monoclinic Mg(OH)2·H2O (P2_1) by r²SCAN+D3 → calculated band gap 5.72 eV
tetragonal HfNiO2F2 (I4_1md) by r²SCAN+U → calculated band gap 3.73 eV
tetragonal Be3SiB2 (I-42d) by HSE06 hybrid DFT → calculated band gap 0.47 eV
tetragonal Zr3As (I-4) by r2SCAN meta-GGA → calculated band gap 0.00 eV
tetragonal AlMnTh (P4/nmm) by r2SCAN meta-GGA → calculated band gap 0.00 eV
Sr2NiIrO6 (Fm-3m) by r2SCAN meta-GGA → calculated band gap 0.70 eV
triclinic Pd3IBr5 (P1) by HSE06+D3 → calculated band gap 1.52 eV
hexagonal MnTaB (P-62m) by DFT (PBE) → calculated band gap 0.00 eV
tetragonal BeNaP (P4/nmm) by DD-r²SCANH → calculated band gap 2.61 eV
Rb2SbBrCl4 (P1) by r²SCAN+rVV10 → calculated band gap 3.52 eV
cubic cesium hexachloroantimonate(V) (CsSbCl6) (F-43m) by HSEsol → calculated band gap 3.17 eV
RbRh2VSe6 (C2/m) by r²SCAN+rVV10 → calculated band gap 0.00 eV